Within DFT (r2SCAN), Ta5VRh2 (#115) is found to have an optical reflectivity R at 450 nm of 66 %, an optical reflectivity R at 550 nm of 67 %, an optical reflectivity R at 633 nm of 65 % and an optical reflectivity R at 650 nm of 65 %.
Within DFT (r2SCAN), MgZrAu2Zn2 (#164) is found to have an optical reflectivity R at 450 nm of 50 %, an optical reflectivity R at 550 nm of 46 %, an optical reflectivity R at 633 nm of 51 % and an optical reflectivity R at 650 nm of 52 %.